Calculated properties

HSE06 run on beta-Ga2O3 [C2/m], Be on Ga's site next to Ti on Ga's site, charge +1, spin 1/2, on the Ga site with 4 O at a mean 1.84 Å and the Ga site with 6 O at a mean 2.00 Å, about Cs symmetry, nucleus: Be with 4 O at 1.59 to 1.92 Å, part of the defect, 1.92 Å from the atom with the most spin finished: isotropic part of the beryllium-9 hyperfine coupling tensor = 2.46 MHz, dipolar hyperfine coupling constant T of ⁹Be (A∥ = a_iso + 2T) = -1.10 MHz, beryllium-9 nuclear quadrupole coupling constant (NQCC) = 1.17 MHz, asymmetry parameter η = 0.43, atomic spin population (Voronoi partitioning) = -0.006 electrons, PAW-sphere s spin population of the atom = -0.002 electrons
r2SCAN on HSE06 geometries run on carbon (C) [No. 227], (Be_{C} + Be_{C}) complex, charge 0, spin 1, about C3v symmetry, nucleus: Be with 3 C at 1.77 Å and 1 Be at 1.86 Å, part of the defect, 1.77 Å from the atom with the most spin finished: isotropic part of the beryllium-9 hyperfine coupling tensor = 8.85 MHz, dipolar hyperfine coupling constant T of ⁹Be (A∥ = a_iso + 2T) = 0.97 MHz, beryllium-9 nuclear quadrupole coupling constant (NQCC) = 0.48 MHz, atomic spin population (Voronoi partitioning) = 0.116 electrons